Computed values

| compound | system | functional | remark | distance between the attacked Al and the leaving O [Å] | distance between the attacked Al and the S of the molecule [Å] | S–H distance (S from the molecule, H the transferred atom) [Å] | distance between the leaving-group oxygen and the transferring hydrogen [Å] |
|---|---|---|---|---|---|---|---|
| LaAlO₃ glass | reaction Al-O + H2S → Al-SH + H-O of one molecule with one Al-O bond, one low-TS site: 1.73 Å Al–O bond, target Al with 4 O nearest neighbours, departing O with 2 Al and 1 La nearest neighbours at angles of 114° and 138° to the bond, after reaction (product) | r2SCAN+rVV10 | a learned potential made the glass; other bonds change too; the attacked bond doesn't fully break | 1.92 | 2.71 | 3.88 | 1.00 |